Computed values

Crystal	Space group	System	Theory	Remark	Result
Au8InSn2	C2/m	(100) surface, 14.7 Å film	PBEsol	-	E_surf 0.6 J m⁻²
Ru3NiCu3	Fmm2	-	PBEsol	-	density of states N(E) averaged over approximately E_F ± 0.4 eV 0.998 states/eV per atom
FeNbGe(100) surface	No. 62	d_slab = 12.5 Å	TM	-	density of states N(E) averaged over approximately E_F ± 0.2 eV 0.849 states/eV per atom
Cd4Mg2SSe5	No. 6	Te-on-Se substitution (site 1 of 5), 1 out of 10	HSE06	doubtful: it includes the strain energy of another functional's geometry	energy of substitution 0.6 eV
Ni9Fe2Cr	No. 123	neutral missing Ni atom (site 3 of 4), 48-atom supercell, referenced to the pure elements	TM	doubtful: it includes the strain energy of another functional's geometry	formation energy 2.2 eV
LaNiGeN	P4/nmm	neutral La vacancy, 32-atom cell	r2SCAN+rVV10	-	density of states N(E) averaged over approximately E_F ± 0.4 eV 0.408 states/eV per atom
HgCd3Te4	No. 38	-	r²SCAN	-	ΔE_f -0.4 eV atom⁻¹
InGaSTe	Pm	-	AM05	-	computed largest eigenvalue gap in the neighborhood of the Fermi level 0.854 eV; computed HOMO-LUMO energy gap ΔE_HL 0.854 eV
B20 nickel monosilicide	No. 198	Cu-on-Ni substitution, 1 out of 16	SevenNet-0 (machine-learned potential)	-	energy of substitution 1.2 eV
Ni3CuCa4Si8	No. 12	-	PBEsol	-	bulk modulus K 87 GPa
Cu8Fe(001) surface	No. 139	d_slab = 7.1 Å	r²SCAN	not the ground state	E_surf 1.8 J m⁻²
Ag3Au	No. 139	Cu-on-Au substitution, 1 out of 8	PET-MAD-S 1.6 (machine-learned potential)	-	energy of substitution 0.6 eV